DFT results

r2SCAN with spin–orbit coupling run on orthorhombic lanthanum diselenide (Pma2, No. 28) finished: spin-splitting energy ΔE (VB) = 20 meV, conduction-band spin splitting Δ_c = 0.00 meV